[DFT-HSE06] TlPbZrTaO6 (space group Ama2): net magnetic moment = 0.00 μB per atom
[DFT-r2SCAN] AgZn2AlSe4 (space group I-42m, #121): net magnetic moment = 0.00 μB per atom